| formula | space group | system | functional | remark | energy of formation [eV per atom] |
|---|---|---|---|---|---|
| Ta$_2$Co$_3$Si | P6$_3$/mmc, no. 194 | - | r2SCAN+rVV10 | doubtful: it includes the strain energy of another functional's geometry | -0.4 |
| Ti$_3$GeC | Cmcm, no. 63 | - | HSE06 | doubtful: it includes the strain energy of another functional's geometry | -0.9 |
| ScIn2Ga2N5 | Cm | - | RPA@r2SCAN | - | -0.6 |
| Sn$_4$SSe$_7$ | Cm, no. 8 | isolated sheet, 1-layer slab | PET-OMat-S+D3(BJ) (machine-learned potential) | - | -0.3 |
| FePt$_2$Au | P4/mmm, no. 123 | - | r2SCAN | - | -0.2 |
| Hf$_3$ZrMo$_4$Si$_4$ | Pm, no. 6 | - | r2SCAN+SOC | doubtful: it includes the strain energy of another functional's geometry | -0.7 |
| Sr$_4$Sn$_2$Sb$_3$P | Cm, no. 8 | - | LDA | doubtful: it includes the strain energy of another functional's geometry | -0.8 |
| Zr$_2$TaC$_2$N | P3m1, no. 156 | - | r2SCAN | - | -1.2 |